First-principles data

Within HSE06, a neutral Ca-on-Ru antisite in Ca2RuZn3 in R-3m (24-atom cell) is found to have an average DOS within approximately ±0.4 eV of the Fermi level of 0.434 states/eV per atom.